Task: estimate the r²SCAN result for a (110)-oriented Ca<sub>2</sub>AuGa surface in #38 (9.1 Å thick film).
Answer: work function 3.16 eV